DFT results

[SG4] Co3Ge4 in C2/m: density of states within about 0.4 eV of the Fermi level = 0.845 states/eV per atom